Simulation summary

Task: estimate the r²SCAN ΔSCF result for a Ga atom (neighbours O at 1.82, 1.84, 1.84 and 1.87 Å; nearest metal Ga at 3.08 Å) in amorphous InGaZnO4 (a-InGaZnO4) (defect-free, melt-quenched sample 2) (remark: not checked against measurements; a learned potential made the glass).
Answer: Ga 2p chemical shift in binding energy, referenced to the average of all Ga sites in the defect-free film -0.04 eV